Computed values

RPBE//rev-vdW-DF2 predicts that the dissociation step *MoO(CH2CHCH2) → *MoO + *CH2CHCH2 on the (111) facet of Mo (remark: this method puts whole depositions too far uphill) has a ΔE_rxn (species adsorbed separately) of -0.02 eV.